{"compound": "WCoY2O6", "space_group": "R-3, rhombohedral", "system": "spins alternating (10-11) planes", "method": "GGA-PBEsol", "net magnetic moment [μB per atom]": 0.10}
{"compound": "CoPtAg2Al4", "space_group": "P4mm", "method": "MS0", "density of states within about 0.2 eV of the Fermi level [states/eV per atom]": 0.252, "spin polarisation near the Fermi level [%]": -0.79, "largest spin moment on one atom [μB]": 1.025}
{"compound": "Pt4TiZr2Si4", "space_group": "Immm, orthorhombic", "system": "+2.4% uniaxial strain along [010]", "method": "r²SCAN", "volume [Å³ per atom]": 16.2}
{"compound": "LuSc3La2O9", "space_group": "P3m1, trigonal", "system": "on the lattice of La2Y3LuO9", "method": "HSEsol", "calculated smallest direct gap [eV]": 4.861}
{"compound": "SiNiGe", "space_group": "Pnma", "method": "GGA-PBEsol", "volume [Å³ per atom]": 14.2}
{"compound": "Ga3IrZr2", "space_group": "R-3m, rhombohedral", "method": "HSEsol", "density of states within about 0.2 eV of the Fermi level [states/eV per atom]": 0.383}
{"compound": "Hg2MgF6", "space_group": "P-31m, trigonal", "method": "HSE06+BSE", "binding energy of the lowest direct exciton [eV]": 1.247, "energy of the lowest bright exciton [eV]": 3.168, "refractive index at 589 nm with excitons": 1.771}
{"compound": "Al2LuMg3N3O3", "space_group": "C2/m, monoclinic", "method": "AM05", "mean electron effective mass [electron masses]": 0.27}